BaCaMgAu2 (I-4m2); OFR2; density of states within about 0.4 eV of the Fermi level: 0.628 states/eV per atom
tetragonal Hf2NbTe2 (I4/mmm); r2SCAN+D3(BJ); density of states within about 0.4 eV of the Fermi level: 0.472 states/eV per atom
monoclinic Sc3Cu6Ga5 (C2/m); DFT (LDA); density of states within about 0.4 eV of the Fermi level: 0.507 states/eV per atom
Cu6InSi (Pmm2), neutral H interstitial, 32-atom cell; DFT-r2SCAN; density of states within about 0.4 eV of the Fermi level: 0.257 states/eV per atom
θ-Al2Cu (I4/mcm), Cd_Cu center, 6.25% Cd; M11-L; density of states within about 0.4 eV of the Fermi level: 0.327 states/eV per atom
monoclinic Ti4Nb4Si5Ge3 (Pm); r2SCAN+SOC; density of states within about 0.4 eV of the Fermi level: 0.495 states/eV per atom
cubic Sr2Ca6IrPd (Fm-3m); DFT-r2SCAN; density of states within about 0.4 eV of the Fermi level: 0.690 states/eV per atom
cubic MgRuCoSi (F-43m); DFT (LDA); density of states within about 0.4 eV of the Fermi level: 0.651 states/eV per atom
tetragonal LaZn2Al2 (I4/mmm), neutral La_i center, 25-atom cell; DFT-r2SCAN; density of states within about 0.4 eV of the Fermi level: 0.348 states/eV per atom
tetragonal BaAg2Sn2 (I4/mmm), Rb_Ba center, 1 in 5; HSEsol; density of states within about 0.4 eV of the Fermi level: 0.344 states/eV per atom
6H-BaFeO3 (P63/mmc), Ir_Fe center (site 1 of 2), 1 in 6; DFT-r2SCAN; density of states within about 0.4 eV of the Fermi level: 0.192 states/eV per atom; spin polarisation near the Fermi level: -20.00 %; net spin moment of the cell: 23 μB; largest spin moment on one atom: 3.914 μB
Mn2Ge (P63/mmc), As substituting for Ge, 16.7% As; HSE03; density of states within about 0.4 eV of the Fermi level: 0.622 states/eV per atom; spin polarisation near the Fermi level: -49.77 %; net spin moment of the cell: 49.77 μB; largest spin moment on one atom: 4.242 μB